DFT results

ωB97M-V//ωB97X-D3(BJ) predicts that the gas-phase reaction MoF3Cl2⁻ → MoF3Cl + Cl⁻ (remark: not checked against measurements) has a dissociation energy at 0 K of 2.53 eV. ωB97M-V//ωB97X-D3(BJ) gives the gas-phase dissociation n-C3F7OCH3⁺ (in loosely held pieces) → n-C3F7 + OCH3⁺ (rearranged) (parent molecule: heptafluoropropyl methyl ether) (remark: not checked against measurements) a dissociation energy at 0 K of 0.46 eV. ωB97M-V//ωB97X-D3(BJ) predicts that the gas-phase reaction AlBr3(C2H4)⁻ → AlBr2(C2H4) + Br⁻ (remark: not checked against measurements) has a dissociation energy at 0 K of 2.36 eV. ωB97M-V//ωB97X-D3(BJ) predicts that the gas-phase reaction WOBr2⁻ → WBr2 + O⁻ (remark: not checked against measurements) has a dissociation energy at 0 K of 8.17 eV. ωB97M-V//ωB97X-D3(BJ) gives the gas-phase dissociation Hnacnac⁺ → nacnac⁺ (rearranged) + H (parent molecule: N,N'-dimethyl-2,4-pentanediimine (enamine), nacnac: the neutral radical of the N,N'-dimethyl-2,4-pentanediiminato ligand) (remark: not checked against measurements) a dissociation energy at 0 K of 1.41 eV. ωB97M-V//ωB97X-D3(BJ) gives the gas-phase dissociation SiMe(NH2)3⁺ → SiMe(NH2)2 + NH2⁺ (remark: not checked against measurements) a dissociation energy at 0 K of 7.47 eV. ωB97M-V//ωB97X-D3(BJ) predicts that the gas-phase reaction C3F6⁺ → CF3CFCF⁺ (rearranged) + F (parent molecule: hexafluoropropene) (remark: not checked against measurements) has a dissociation energy at 0 K of 2.49 eV. ωB97M-V//ωB97X-D3(BJ) gives the gas-phase dissociation SiI(NMe2)⁺ → SiI⁺ + NMe2 (remark: not checked against measurements) a dissociation energy at 0 K of 2.75 eV. ωB97M-V//ωB97X-D3(BJ) gives the gas-phase dissociation V(OiPr)3⁻ → V(OiPr)2 + OiPr⁻ (remark: not checked against measurements) a dissociation energy at 0 K of 2.69 eV. ωB97M-V//ωB97X-D3(BJ) predicts that the gas-phase dissociation SeMe(CF3)⁺ → SeMe⁺ + CF3 (remark: not checked against measurements) has a dissociation energy at 0 K of 2.41 eV. ωB97M-V//ωB97X-D3(BJ) gives the gas-phase dissociation BBr3(PMe3)⁻ (in loosely held pieces) → BBr3⁻ + PMe3 (remark: not checked against measurements) a dissociation energy at 0 K of 1.10 eV. ωB97M-V//ωB97X-D3(BJ) gives the gas-phase dissociation Li(OH)⁺ → Li⁺ + OH (remark: not checked against measurements) a dissociation energy at 0 K of 0.99 eV.